Within RPBE on r²SCAN geometries, the recoil ejection of Al from the surface of bare Al(100) (kick 25° from the outward normal at a random open azimuth to the Al atom, which has 8 Al-Al bonds to the surface and is outermost, 1.27 nm² cell at 0 K) (remark: the same calculation in r2SCAN missed its lab check on differences between elements' cohesive energies) is found to have a neutral Al removal energy at frozen geometry of 3.66 eV.
Within RPBE-D3//r²SCAN+rVV10, BuSH adsorbed on amorphous HfO2 with 6.7 OH per nm² (coverage 0.84 per nm², intact) (remark: not checked against measurements; one small patch, and a learned potential made the glass) is found to have an adsorption energy E_ads (negative = exothermic) of -1.03 eV.